Computed values

At the DD-PBE0 level, N on O's site in amorphous Ga-Zn oxide (Ga:Zn = 5:1) (at an O site originally bonded to Ga at 1.84 Å, Ga at 1.88 Å, Ga at 1.90 Å, Fermi level at the conduction band minimum, against ½N2 and ½O2) (remark: a learned potential made the glass; not checked against measurements, and a related check on crystals missed; one site in one model) shows a formation energy of the defect in the +1 charge state of 7.10 eV and a formation energy of the defect in the -1 charge state of 2.55 eV. According to r2SCAN+rVV10//rev-vdW-DF2, CH₃CCCCH₂ on Al/Rh-terminated RhAl(110) with 4.9 preadsorbed AlCl per nm² (surface cell area 1.01 nm²) (remark: the same calculation in rev-vdW-DF2 missed its lab check on clean surfaces; an adsorbed state may be short-lived) has an energy of formation from CH₄(g) and H₂(g) of 7.26 eV and an adsorption energy relative to that on the clean surface (positive = destabilized) of 0.84 eV. At the r2SCAN level, interstitial H near the interface of Al2O3 on 4H-SiC(0001) (5.1 Å into the 4H-SiC from interface 2, the C face, (000-1), of 4H-SiC against Al2O3, bonded to 1 C + 1 Si at charge +1, bonded to 3 Si at charge -1, Fermi level at the VBM of 4H-SiC, against H2 molecules) (remark: one site in one model; not checked against measurements) shows a formation energy, charge state +1 of 1.02 eV, a formation energy, charge state 0 of 2.78 eV and a formation energy, charge state -1 of 3.72 eV. At the r2SCAN+rVV10//rev-vdW-DF2 level, SiF on the Si-terminated tetragonal WSi₂(112) surface at an initial O coverage of 12.9 atoms/nm² (surface cell area 1.24 nm²) (remark: the same calculation in rev-vdW-DF2 missed its lab check on clean surfaces; the surface itself rearranges; the layer rearranges into a higher form than its reference, and a lower one may exist; may include a further rebuilding of the surface) shows a ΔE_form with HF, SiH₄ and H₂ gases as the energy reference of -0.44 eV and an adsorption energy relative to that on the clean surface (positive = destabilized) of 0.95 eV.